DFT results

tetragonal MgNiGe in I4/mmm was studied in r2SCAN meta-GGA, where its Ni local moment equals 0.19 μ_B.
triclinic C20H20CdN2O8 in P-1 was studied in r2SCAN+rVV10, where its computed min. direct gap equals 1.82 eV.